Computed values

When a Sn(Al) center in rhombohedral AlZn2AgLa4 (R-3m) (1 out of 4) is calculated with DFT-r2SCAN, the substitution energy E_sub is -0.82 eV.
When the (0001) surface of MoPt3Ni3 (P63/m) (10.7 Å film) is calculated with HSE12s, the DOS near EF (about ±0.2 eV) is 0.637 states/eV per atom.